When a (100)-oriented surface of CuAl8 in I4/mmm (8.4 Å film) is calculated with r2SCAN, the electronic density of states near the Fermi level (within about 0.2 eV) is 0.312 states/eV per atom.